Simulation summary

When sodium hydrosulfide (NaHS) (space group No. 11) is calculated with GGA-PBEsol, the elastic Debye temperature θ_D is 280.9 K.